Computed values

Q: What does r2SCAN+rVV10 give for KNa₂CuO₂ (#107)?
A: The volume is 16.5 Å³ per atom.

Q: What does r2SCAN (on a learned potential's structures, which DFT didn't relax again where its forces were small, with any size correction from that potential's own relaxations) give for davemaoite (CaSiO₃) (#221) (remark: here with no correction for the supercell's size)?
A: The migration barrier for O by vacancies in all three directions is 0.30 eV.

Task: estimate the r2SCAN+rVV10 result for a (001)-oriented NbS₃-I surface (#2).
Answer: ionization potential 5.08 eV

Task: estimate the r2SCAN result for Ca₈La (#139).
Answer: formation energy 0.03 eV per atom

Q: What does HSE06 give for HfMo₃₁S₆₄ (#187)?
A: The calculated band gap is 0.20 eV.

Q: What does r2SCAN+U give for Nd₄V₅Si₄O₂₂ (#2)?
A: The formation energy is -3.17 eV per atom.

Task: estimate the TASK result for Ba6PtTi5O18 (P3m1).
Answer: calculated excess of the least direct gap over the band gap in TASK 0.12 eV

Task: estimate the r2SCAN result for a (110)-oriented Cu₅Au₄Al surface (#83).
Answer: surface energy 1.37 J/m²